DFT results

DFT-HSE06 gives H interstitial in low-density amorphous InGaZnO₄ (5.53 g/cm³) (model 1 (168 atoms/cell), Fermi level at E_C, reservoir ½H₂) (remark: a learned potential made the glass; the activation energy is too high, to judge by measurements) a sum of the lowest formation energy and the long-range migration barrier, charge +1 of 0.32 eV.